formula	case	method	remark	result
In-Ga-O in the amorphous phase (In:Ga at. ratio 1:2)	O atom (of a hydroxyl; neighbours Ga at 1.85 Å (which has 4 O), In at 2.15 Å (6 O); H at 0.974 Å; 0.97 Å from the defect) at interstitial H (charge +1; as a hydroxyl; nearest metals Ga at 2.4 Å, In at 2.6 Å, In at 2.7 Å, In at 3.0 Å and Ga at 3.1 Å)	HSE06 on r²SCAN geometries	such values missed their lab check; a learned potential made the glass; the sign means little, as η is near 1	C_Q (e²qQ/h) of ¹⁷O 7.23 MHz; EFG asymmetry parameter η 0.90
ligand exchange in water ([Mn(NO<sub>3</sub>)(H<sub>2</sub>O)<sub>5</sub>]⁺ + NO<sub>3</sub>⁻ ⇄ [Mn(NO<sub>3</sub>)<sub>2</sub>(H<sub>2</sub>O)<sub>4</sub>] + H<sub>2</sub>O)	ligand, in any protonation state: nitrate	r²SCAN-D4/SMD//B3LYP-D4 with 12 explicit outer waters	the same calculation in ωB97M-V/SMD missed its lab check; the method's mean absolute error on like measurements is 2.9 log units	log K for binding at 25 °C 3.2